thermal ALD of Ni2Si on Ni-terminated δ-Ni2Si(100) (axes b < a < c) from Ni(dmap)2, then Si2Cl6, then H2, doses: 10 Pa for 2 s then 100 Pa for 10 s then 100 Pa for 10 s, with 5 s purges, dmap: 1-dimethylamino-2-propoxide by a mean-field microkinetic model on rev-vdW-DF2 (worse than guessing on published processes) (remark: this model missed its lab check; growth from the precursor alone may be false; the model has no sink for the precursor's carbon, so any that stays limits growth; some by-products' volatility is assumed; self-limited growth, off the film's composition) → net GPC (Ni, 200 °C) 5.7 atoms/nm², net GPC (Si, 200 °C) 0.72 atoms/nm², net GPC (Ni, 300 °C) 8.5 atoms/nm², net GPC (Si, 300 °C) 2.0 atoms/nm²